First-principles data

Task: estimate the BEEF-vdW result for the (001) surface of Au3Cu2 (C2/m) (4.5 Å film) (remark: doubtful: it includes the strain energy of another functional's geometry).
Answer: surface formation energy 0.99 J m-2
Measurements on Cu0.4Au0.6 (alloy) find a mean surface energy of 0.91 J/m² (1123 K).

Task: estimate the rMS-RPBEl result for the (110) surface plane of Ta2Mo (I4/mmm) (4.5 Å thick film) (remark: doubtful: it includes the strain energy of another functional's geometry).
Answer: surface formation energy 2.70 J m-2

Task: estimate the DFT (PBEsol) result for the (100) surface plane of Hf2Ga2Al (Fdd2) (4.7 Å thick film).
Answer: surface formation energy 1.83 J m-2

Q: What does hybrid DFT (HSE06) give for the (100) surface of IrSn4 (P4/nbm) (12.7 Å film) (remark: doubtful: it includes the strain energy of another functional's geometry)?
A: The surface formation energy is 1.04 J m-2.

Task: estimate the DFT (r2SCAN) result for the (110) surface plane of Ta3Mo3C4 (P4mm) (6.6 Å thick film).
Answer: surface formation energy 1.84 J m-2

Q: What does DFT (r2SCAN) give for the (100) surface of CsNaPo (P4/nmm) (8.0 Å film)?
A: The surface formation energy is 0.29 J m-2.

Task: estimate the MACE-MPA-0 (machine-learned potential) result for the (110) surface plane of RhCu4Al5 (P4/m) (9.3 Å thick film).
Answer: surface formation energy 1.39 J m-2

Q: What does DFT (PBEsol) give for the (10-10) surface of Sc3IrRh2Sn3 (P-62m) (12.8 Å film)?
A: The surface formation energy is 1.54 J m-2.

Q: What does hybrid DFT (HSE06) give for the (010) surface plane of W3CrB4 (Imm2) (7.7 Å thick film) (remark: doubtful: it includes the strain energy of another functional's geometry)?
A: The surface formation energy is 3.56 J m-2.

Q: What does MACE-MPA-0 (machine-learned potential) give for the (110) surface plane of Sc3Te4 (C2/m) (11.6 Å thick film)?
A: The surface formation energy is 0.51 J m-2.

Task: estimate the PET-OMat-S (machine-learned potential) result for the (100) surface plane of Ru4Ir4Co (I4/mmm) (8.0 Å thick film).
Answer: surface formation energy 2.87 J m-2

Q: What does MS-PBEl give for the (010) surface of GeSe (Imm2) (15.8 Å film) (remark: doubtful: it includes the strain energy of another functional's geometry)?
A: The surface formation energy is 0.10 J m-2.